Crystal & Symmetry & System & Method & Remark & Formation enthalpy [eV] \\
\hline
Y$_{3}$Si$_{4}$ & #63 & neutral Ne in an interstitial position, Si-rich case, periodic cell with 28 atoms & r2SCAN & - & 3.43 \\
Zr2TiN2 & C2/m & neutral Ti-on-Zr antisite (4-fold site), 30-atom cell, from the pure elements & r2SCAN & - & 0.25 \\
Cd$_{2}$ZnS$_{3}$ & #31 & neutral S self-interstitial, 24-atom supercell, referenced to the pure elements & r²SCAN+rVV10 & - & 1.56 \\
FeIr$_{7}$ & #225 & neutral H in an interstitial position, Ir-rich case, periodic cell with 32 atoms & HSE06 & doubtful: it includes the strain energy of another functional's geometry & 0.89 \\